Calculated properties

crystal & symmetry & case & functional & remark & result \\
\hline
amorphous phase of In-Ga-Zn-O with 1:1:2 cation stoichiometry & - & H atom (neighbours Ga at 1.51 Å (which has 3 O), Zn at 2.15 Å (4 O); nearest O at 2.14 and 2.47 Å) at an O vacancy with one H 3.4 Å away (charge 0; as H on metal; the missing O was bonded to 2 Ga and 1 Zn; the metals nearest to the vacant site are Ga at 1.3 Å, Ga at 2.0 Å, Zn at 2.6 Å, Zn at 3.1 Å and Zn at 3.4 Å) & LAK on r2SCAN geometries & a learned potential made the glass; this form is never the stable one in HSE06 & s contribution to the local spin moment in the PAW sphere 0.001 electrons \\
amorphous In-Ga-Zn oxide (In:Ga:Zn = 4:1:1) & - & O atom (bonded to 3 In; 3.71 Å from the defect) at interstitial H (charge -1; as H on metal; nearest metals Zn at 1.7 Å, In at 1.8 Å, Ga at 2.8 Å, In at 3.3 Å and In at 3.4 Å) & r²SCAN & not checked against measurements; a learned potential made the glass; usually not the lowest form at this charge; without the cell's charged background, about 0.2 eV higher per unit of positive charge; with the core hole its sign may differ & O 1s binding energy shift in the initial-state approximation, relative to the O mean in the pristine film -0.37 eV; O 1s binding energy shift without final-state effects, relative to the same atom in the absence of the defect -0.09 eV \\
NH₂NH on CO-precovered Mo(321) (9.0 CO/nm²) & - & surface cell area 1.11 nm² & rev-vdW-DF2 & the layer rearranges into a higher form than its reference, and a lower one may exist; the layer has a lower arrangement that the search missed; the search may have missed a lower arrangement of the layer & net atoms-in-molecules (AIM) charge of the adsorbate -0.30 e; adsorption-induced work function change -0.56 eV; wavenumber of the stiffest harmonic adsorbate mode 3315 1/cm \\
baddeleyite (ZrO₂) & - & Tc_Zr center, charge +2, spin 1/2, about C1 symmetry, nucleus: O with 1 Tc at 1.97 Å and 3 Zr at 2.23 to 2.38 Å, 1.97 Å from the atom with the most spin & r2SCAN on HSE06 geometries & - & e²qQ/h for ¹⁷O -4.73 MHz; spin density integrated over the atom's Voronoi cell 0.024 electrons \\
(101̄0) surface of LaCl₃ & - & reaction La* + 3 Cl* + 3 HI(g) → La vacancy + LaI3(g) + 3 HCl(g) at a top La atom (originally bonded to 8 Cl), 1.96 nm² surface cell & HSE06-D3(BJ)//r2SCAN+rVV10 & r2SCAN+rVV10 missed its lab check on which materials etch & ΔE_overall per atom removed 5.06 eV \\
amorphous oxide of Ga and Zn in the atomic ratio 1:5 & - & O atom (bonded to 2 Ga and 1 Zn; 3.04 Å from the defect) at interstitial H (charge -1; as a hydroxyl; nearest metals Ga at 2.4 Å, Zn at 2.4 Å, Zn at 2.8 Å, Zn at 3.0 Å and Zn at 3.1 Å) & r²SCAN & not checked against measurements; a learned potential made the glass; metals trap two of the electrons, and in HSE06 such forms are almost never as stable as charge +1; includes a lasting rearrangement of the glass; without the cell's charged background, about 0.2 eV higher per unit of positive charge; with the core hole its sign may differ & O 1s binding energy shift in the initial-state approximation, relative to the O mean in the pristine film 0.05 eV; O 1s binding energy shift without final-state effects, relative to the same atom in the absence of the defect 0.02 eV \\
HfO2 & Pca21 & Mg on Hf's site next to Si on Hf's site, charge -1, spin 1/2, about C1 symmetry, nucleus: Mg with 6 O at 2.03 to 2.40 Å, part of the defect, 2.84 Å from the atom with the most spin & r2SCAN on HSE06 geometries & this charge is never the stable one; the electron may be partly the host's own; the isotropic part lacks core polarization & isotropic part of the ²⁵Mg hyperfine tensor 0.53 MHz; anisotropic ²⁵Mg hyperfine coupling constant b (A∥ = a + 2b) -0.14 MHz \\
wurtzite GaN & P63mc & Mg on Ga's site next to Sn on Ga's site, charge 0, atom: Mg with 4 N at 2.01 to 2.06 Å, part of the defect & HSE06 ΔSCF on r2SCAN geometries & such values missed their lab check, which had only other elements; the frozen core may make Mg's shifts 10 to 20% too large & Mg 2p core-level shift with respect to Mg_Ga in the -1 charge state 0.45 eV \\
GaP (F-43m) at 6.25% C occupancy of the P site (1.5×10²¹ C atoms per cm³) & - & periodically doped with neutral impurities, r2SCAN cell parameters from before doping, excluding SOC & LAK on r2SCAN geometries & not checked against measurements & height of the valence-band maximum (VBM) above the Fermi energy 0.308 eV; conduction band minimum relative to the Fermi level 2.553 eV \\
4H-SiC & P63mc & Si on C's site next to interstitial H, on the hexagonal site of C, net spin 1 μB at charge 0 and 0 μB at charge -1, in a metastable form at charge -1 & DD-r2SCAN + one-dimensional multiphonon theory with HSE06 coupling & one charge is never the lowest (negative U); other routes probably dominate; such values missed their lab check badly, and real capture can be far faster & direct non-radiative multiphonon capture cross-section for holes at 300 K, defect initially in charge state -1 7e-18 cm² \\
β-Si3N4(0001) with 6.0 NH2 and 6.0 NH per nm² & - & reaction N-SiH(NMe2)2* + NH2 → N-SiH(NMe2)(NMeCH2)* + NH3 (hydrogen abstraction by a radical; following N-H* + SiH(NMe2)3 → N-SiH(NMe2)2* + HNMe2; the grafted Si is bonded to one NH of the surface), 1.50 nm² cell & HSE06-D3(BJ)//r2SCAN+rVV10 & - & calculated thin-slab E_g including surface states prior to reaction 4.16 eV; vacuum-aligned highest occupied eigenvalue of the initial slab -5.01 eV; vacuum-aligned lowest empty level of the slab before the surface reaction -0.84 eV; calculated thin-slab E_g at the TS including surface states 2.41 eV; calculated band gap of the thin slab after the reaction step (surface states included, any gas-phase product removed) 2.72 eV; slab HOMO energy vs. vacuum after reaction (any gas-phase product removed) -3.66 eV \\
amorphous oxide of In and Zn in the atomic ratio 1:2 & - & O atom (bonded to 1 In and 3 Zn; 3.31 Å from the defect) at an O vacancy holding one H (charge +1; as H on metal; the missing O was bonded to 2 In and 2 Zn; nearest metals Zn at 2.0 Å, In at 2.1 Å, Zn at 2.1 Å, In at 2.5 Å and Zn at 2.9 Å) & r²SCAN & such values missed their lab check; a learned potential made the glass & ¹⁷O quadrupole coupling constant (C_Q) -1.72 MHz; quadrupolar asymmetry 0.58 \\
glassy Si₄O₅N₂ & - & reaction Si-N + HBr → Si-Br + H-N of one molecule with one Si-N bond, attack at Si bearing 3 O and 1 N, one 1.73 Å bond chosen as representative, leaving N attached to 3 Si with its other bonds 111° and 117° from it & transition-state theory on r2SCAN+rVV10 & not checked against measurements; a learned potential made the glass; the highest of 2 saddles; the attacked bond doesn't fully break; no tunnelling or back reaction & common logarithm of the preexponential factor A in s⁻¹ (T = 25 °C, zero-point contribution included) 12.8; log10 of the rate constant in s⁻¹ from the pre-reaction complex at 400 °C -5.6; log10 per-bond rate (s⁻¹, equilibrated with 1 bar of gas, 400 °C) -9.7; common logarithm of the preexponential factor A in s⁻¹ (T = 400 °C, zero-point contribution included) 12.3; log10 of the rate constant in s⁻¹ from the pre-reaction complex at 900 °C 1.9; log10 per-bond rate (s⁻¹, equilibrated with 1 bar of gas, 900 °C) -3.2 \\
gaseous Mg(EtCp)(NH2) & - & name: amido(ethylcyclopentadienyl)magnesium & ωB97M-V without VV10//ωB97X-D3(BJ) & - & magnitude of the dipole moment 0.78 D \\
gas-phase abstraction Mo((CH3)3CN)2(N(CH3)2)2 + OH → Mo(CH3C(CH2)(CH3)N)((CH3)3CN)(N(CH3)2)2 + H2O & - & - & r2SCAN-D4//ωB97X-D3(BJ) & the same calculation in ωB97M-V missed its lab check on transition metals' reaction enthalpies; a species has a lower, rearranged form & enthalpy of reaction at 298 K -70.9 kJ/mol \\
isolated TiO₂(101) slab of 6 cation layers cleaved from bulk anatase (I41/amd) & - & 2 La_Ti and 1 V_O in a bare 2×1 cell of 39 Å², dopants in the first subsurface cation layer & one-shot HSE06 on r2SCAN+rVV10 orbitals and geometries & not checked against measurements & solution energy (taking up hexagonal La2O3 and giving off rutile TiO2) 0.488 eV per La \\
gaseous C2H3 & - & name: vinyl radical & binary-encounter-Bethe (BEB) theory on G0W0 levels//ωB97X-D3(BJ) & not checked against measurements & σ_ion (total, electron impact, 10 eV) 0.0150 Å²; σ_ion (total, electron impact, 12 eV) 0.275 Å²; σ_ion (total, electron impact, 15 eV) 0.809 Å²; σ_ion (total, electron impact, 20 eV) 1.90 Å²; σ_ion (total, electron impact, 30 eV) 3.59 Å²; σ_ion (total, electron impact, 50 eV) 4.94 Å² \\
gaseous Ru(acac)(CO) & - & name: (acetylacetonato)(carbonyl)ruthenium & G0W0@ωB97X-D3(BJ)//ωB97X-D3(BJ) & not checked against measurements & binding energy of the occupied level numbered 25 from the HOMO, degenerate sets counted once 31.5 eV; binding energy of the occupied level numbered 26 from the HOMO, degenerate sets counted once 33.5 eV \\
amorphous phase of In-Ga-Zn-O with 1:4:1 cation stoichiometry & - & Ga atom (bonded to 4 O at 1.82 to 1.86 Å) (the higher in coupling of 2 such), sample 7, generated by quenching, no defect introduced & LAK on r2SCAN geometries & such values missed their lab check; a learned potential made the glass & nuclear quadrupole coupling constant C_Q of ⁷¹Ga 9.4 MHz \\
bixbyite In2O3 & Ia-3 & Hg on In's site, charge 0, spin 1/2, on the In site with 6 O at a mean 2.19 Å, about C2 symmetry, nucleus: Hg with 4 O at 2.13 to 2.25 Å, part of the defect, 2.13 Å from the atom with the most spin & HSE06 & the isotropic part lacks core polarization & smallest-magnitude principal value of the ¹⁹⁹Hg hyperfine tensor -2396 MHz; Hg-199 hyperfine principal value with the intermediate modulus -2399 MHz; Hg-199 hyperfine principal value with the largest modulus -2791 MHz \\
Si₂CN₄ & Aea2 & La_Si center & r²SCAN & this charge state isn't settled & distance between La and its nearest neighbor N in the +3 charge state 2.30 angstrom; displacement of La from the lattice site in charge state +3 2.36 angstrom; distance between La and its nearest neighbor N in the 0 charge state 2.30 angstrom; displacement of La from the lattice site in charge state 0 1.32 angstrom; distance between La and its nearest neighbor N in the -1 charge state 2.32 angstrom; displacement of La from the lattice site in charge state -1 1.05 angstrom \\
gaseous Ru(CO)3(NCMe)⁻ & - & doublet, rearranged, anion of: (acetonitrile)tricarbonylruthenium & ωB97X-D3(BJ) & - & minimum Ru-C distance 1.849 angstrom; Ru–N distance 2.260 angstrom \\
InGaZnO4 (R3m) with W on 4% of the Zn sites (4.9×10²⁰ cm⁻³) & - & crystal with Ga and Zn in separate layers, periodic array of neutral dopants, at the undoped r2SCAN lattice, site symmetry 3m, no spin-orbit coupling & LAK on r2SCAN geometries & not checked against measurements & doping-induced valence band edge shift (aligned at the host cores) -0.027 eV; Bloch character retained by the valence band edge 82 %; tungsten character of the valence band edge 0.1 %; energy of the minority-spin valence band edge relative to the majority-spin edge 0.001 eV; CBM shift upon doping, with host-core alignment -0.028 eV; conduction-band-edge spectral weight after doping 99 % \\
MoO₂Br₂ adsorbate on Si-terminated Mo₃Si(110) bearing 7.4 Br atoms nm⁻² & - & surface cell area 1.35 nm² & optB88-vdW//rev-vdW-DF2 & the same calculation in rev-vdW-DF2 missed its lab check on clean surfaces; it may split as it lands; it binds differently on the clean surface & adsorption energy relative to that on the clean surface (positive = destabilized) 2.84 eV \\